According to r2SCAN meta-GGA, Nb6MoCr (space group I4/mmm) (remark: without LO-TO splitting) has a top optical phonon of 257 cm-1.
According to MACE-MPA-0 (machine-learned potential), rhombohedral CoPdNi3 (space group R3m) (remark: without LO-TO splitting) has a top optical phonon of 258 cm-1.
According to GGA-PBEsol, Au2Ag3 (space group C2/m) (remark: without LO-TO splitting) has a top optical phonon of 159 cm-1.
According to GGA-PBEsol, tetragonal NiIn3 (space group P42/mnm) (remark: without LO-TO splitting) has a top optical phonon of 228 cm-1.
At the GGA-PBEsol level, orthorhombic Rb3TaSe2Po2 (space group Fmm2) (remark: without LO-TO splitting) shows a top optical phonon of 280 cm-1.
According to MACE-MPA-0 (machine-learned potential), orthorhombic InAu2Sb (space group Pmmn) (remark: without LO-TO splitting) has a top optical phonon of 157 cm-1.
At the GGA-PBEsol level, rhombohedral Sc4Ag2ZnGa (space group R-3m) (remark: without LO-TO splitting) shows a top optical phonon of 211 cm-1.
According to PET-MAD-S 1.6 (machine-learned potential), tetragonal AgBiF4 (space group I41md) (remark: without LO-TO splitting) has a top optical phonon of 473 cm-1.
According to EAM (force field), tetragonal Fe3CoPt4 (space group P4/mmm) (remark: without LO-TO splitting) has a top optical phonon of 239 cm-1.
According to SevenNet-0 (machine-learned potential), tetragonal SrNiSiN (space group P4/nmm) (remark: doubtful: it relaxed to a cell whose proportions differ from the given one's by over 8%; without LO-TO splitting) has a top optical phonon of 749 cm-1.
According to GGA-PBEsol, cubic HfPdAgIn (space group F-43m) (remark: without LO-TO splitting) has a top optical phonon of 147 cm-1.
According to PET-OMat-S (machine-learned potential), KHSe3 (space group P-1) (remark: doubtful: it relaxed to a cell whose proportions differ from the given one's by over 8%; without LO-TO splitting) has a top optical phonon of 2208 cm-1.
According to r2SCAN meta-GGA, tetragonal Co2Zn2Ga (space group P4/mbm) (remark: without LO-TO splitting) has a top optical phonon of 340 cm-1.
According to MACE-MPA-0 (machine-learned potential), K2Pd2CoS4 (space group Fmmm) (remark: without LO-TO splitting) has a top optical phonon of 346 cm-1.
According to GGA-PBEsol, tetragonal Ca2Ag (space group I4/mmm) (remark: without LO-TO splitting) has a top optical phonon of 176 cm-1.
According to GGA-PBEsol, Sc3HfC2S2 (space group P3m1) (remark: without LO-TO splitting) has a top optical phonon of 561 cm-1.
At the PET-OMat-S (machine-learned potential) level, orthorhombic Ca2Pd3 (space group Cmce) (remark: without LO-TO splitting) shows a top optical phonon of 232 cm-1.
According to PET-OMat-S (machine-learned potential), NbRuNiAl (space group I-4m2) (remark: without LO-TO splitting) has a top optical phonon of 321 cm-1.
According to MACE-MPA-0 (machine-learned potential), rhombohedral PdNi6 (space group R-3m) (remark: without LO-TO splitting) has a top optical phonon of 273 cm-1.
At the PET-OMAD-S (machine-learned potential) level, rhombohedral Pd3Au2In2Sn (space group R3m) (remark: without LO-TO splitting) shows a top optical phonon of 208 cm-1.
At the GGA-PBEsol level, tetragonal Mn2AlSi (space group P4/mmm) (remark: without LO-TO splitting) shows a top optical phonon of 359 cm-1.
At the rVV10 level, AuBi2F12 (space group P-1) (remark: without LO-TO splitting) shows a top optical phonon of 576 cm-1.
At the PET-OMat-S (machine-learned potential) level, tetragonal Ta6VFe (space group I4/mmm) (remark: without LO-TO splitting) shows a top optical phonon of 247 cm-1.
At the PET-OMAD-S (machine-learned potential) level, WInO4 (space group P21/c) (remark: without LO-TO splitting) shows a top optical phonon of 781 cm-1.